Task: estimate the vdW-DF-cx result for a neutral Pt antisite on the Zn site in PtZn₂Al (space group #194) (32-atom cell).
Answer: density of states within about 0.4 eV of the Fermi level 0.250 states/eV per atom

Task: estimate the SG4 result for Zr₃Pt₃ZnGa₂ (space group #38).
Answer: density of states within about 0.4 eV of the Fermi level 0.475 states/eV per atom

Q: What does r2SCAN+SOC give for Cl substituting for C in Ti2GaC MAX phase (space group P63/mmc) (1 in 8)?
A: The density of states within about 0.4 eV of the Fermi level is 0.413 states/eV per atom.

Task: estimate the DFT-LDA result for IrSn (space group #164).
Answer: density of states within about 0.4 eV of the Fermi level 0.436 states/eV per atom

Q: What does mBEEF give for a neutral He interstitial defect in Sc₅Al₃ (space group #123) (32-atom cell)?
A: The density of states within about 0.4 eV of the Fermi level is 0.808 states/eV per atom.

Q: What does HSE06 hybrid DFT give for Sr2MgGa3Sn4 (space group C222)?
A: The density of states within about 0.4 eV of the Fermi level is 0.305 states/eV per atom.

Q: What does HSE06 hybrid DFT give for a neutral Ar interstitial defect in Y₂Pd₅Si₂ (space group #123) (36-atom cell)?
A: The density of states within about 0.4 eV of the Fermi level is 0.246 states/eV per atom.

Task: estimate the optB88-vdW result for Ba2In7Al (space group P-4m2).
Answer: density of states within about 0.4 eV of the Fermi level 0.316 states/eV per atom